We ran PBEsol on In4Ga4As4Bi3Sb in R3m, No. 160 (remark: doubtful) and found that its Voigt–Reuss–Hill shear modulus is 14.54 GPa, its VRH Young's modulus is 39.69 GPa, its elastic tensor component C11 is 68.15 GPa, its elastic tensor component C12 is 51.45 GPa, its elastic tensor component C13 is 27.28 GPa and its elastic tensor component C33 is 92.43 GPa. When a sheet of MoO3-II in P21/m (1 layer) is calculated with HSE06@PBE, the conduction band minimum below the vacuum level is 6.33 eV. Experimentally, MoO3 (Pnma) has an electron affinity of 6.4 eV.